Formula; Case; Functional; Remark; Result
C diffusion along the Σ5 (001) twist grain boundary in bcc Mo; -; RPBE; the same calculation in r2SCAN missed its lab check; "activation energy for diffusion along [310] (including any defect formation energy) 1.81 eV; activation energy for diffusion along [-130] (including any defect formation energy) 1.81 eV; change in diffusion activation energy from bulk to boundary (direction of lowest activation energy) 0.57 eV; difference between grain-boundary and bulk activation energies plus segregation energy (lowest-barrier direction) -2.12 eV"
Ru migration along the Ti-terminated Ir(111)/TiN(111) coincidence interface; matched at 16:13 surface cells, rotated by 13.9°, TiN strained by 0.8% and 0.8%; RPBE; "the same calculation in r2SCAN missed its lab check; an idealized interface; metastable, as the host can rebuild around the defect"; "activation energy for diffusion along [-101] (including any defect formation energy) 3.79 eV; activation energy for diffusion along [1-21] (including any defect formation energy) 3.79 eV"
Cl diffusion along the coincidence interface of Ru(0001) with Si-terminated 3C-SiC(111); matched at 4:3 surface cells, rotated by 30°, SiC strained by 1.4% and 1.4%; r2SCAN meta-GGA; "this method missed its lab check; an idealized interface"; "activation energy for diffusion along [2-1-10] (including any defect formation energy) 3.13 eV; activation energy for diffusion along [01-10] (including any defect formation energy) 3.13 eV; change in diffusion activation energy from bulk to boundary (direction of lowest activation energy) -0.87 eV; difference between grain-boundary and bulk activation energies plus segregation energy (lowest-barrier direction) -2.88 eV"
Co diffusion along the Σ9 (114)[1-10] symmetric tilt grain boundary in fcc Cu; -; RPBE; the same calculation in r2SCAN missed its lab check; "activation energy for diffusion along [1-10] (including any defect formation energy) 1.27 eV; activation energy for diffusion along [22-1] (including any defect formation energy) 1.35 eV; change in diffusion activation energy from bulk to boundary (direction of lowest activation energy) -0.57 eV; difference between grain-boundary and bulk activation energies plus segregation energy (lowest-barrier direction) -0.56 eV"
interfacial diffusion of C at the Cu(111)/TaN(0001) coincidence interface with N-terminated WC-type TaN; matched at 4:3 surface cells, rotated by 30°, TaN strained by -0.6% and -0.6%; r2SCAN meta-GGA; "this method missed its lab check; an idealized interface"; "activation energy for diffusion along [-101] (including any defect formation energy) 1.39 eV; activation energy for diffusion along [1-21] (including any defect formation energy) 1.39 eV; change in diffusion activation energy from bulk to boundary (direction of lowest activation energy) 0.23 eV; difference between grain-boundary and bulk activation energies plus segregation energy (lowest-barrier direction) -0.10 eV"
Sn diffusion along the Σ7 (21-30)[0001] symmetric tilt grain boundary in hcp Ru; -; r2SCAN meta-GGA; this method missed its lab check; "activation energy for diffusion along [0001] (including any defect formation energy) 3.36 eV; activation energy for diffusion along [4-510] (including any defect formation energy) 4.28 eV; change in diffusion activation energy from bulk to boundary (direction of lowest activation energy) -1.43 eV; difference between grain-boundary and bulk activation energies plus segregation energy (lowest-barrier direction) -2.99 eV"
diffusion of F along the Σ11 (113)[1-10] symmetric tilt GB in fcc Rh; -; r2SCAN meta-GGA; this method missed its lab check; "activation energy for diffusion along [1-10] (including any defect formation energy) 1.52 eV; activation energy for diffusion along [33-2] (including any defect formation energy) 2.15 eV; change in diffusion activation energy from bulk to boundary (direction of lowest activation energy) -0.94 eV; difference between grain-boundary and bulk activation energies plus segregation energy (lowest-barrier direction) -1.75 eV"
Pt diffusion along the coincidence interface of Cu(111) with β-Si3N4(0001); matched at 9:1 surface cells, rotated by 0°, Si3N4 strained by -0.3% and -0.3%; r2SCAN meta-GGA; "this method missed its lab check; an idealized interface"; "activation energy for diffusion along [-101] (including any defect formation energy) 2.05 eV; activation energy for diffusion along [1-21] (including any defect formation energy) 2.05 eV"